First-principles data

| formula | case | method | zero-point energy correction to the activation barrier from the adsorbed state [eV] | zero-point vibrational energy (ZPVE) correction to the transition state energy with respect to the isolated reactants [eV] | zero-point correction to the co-adsorption energy of both molecules before reaction [eV] | change in zero-point energy from isolated reactants to isolated products [eV] |
|---|---|---|---|---|---|---|
| α-cristobalite SiO₂(101) with a single-silanol surface concentration of 4.9 × 10¹⁴ cm⁻² | reaction O-H* + Si(OMe)4 + NH3 → O-Si(OMe)3* + MeOH + NH3 (first ligand exchange), 1.63 nm² supercell | r2SCAN+rVV10 | -0.03 | 0.07 | 0.10 | -0.03 |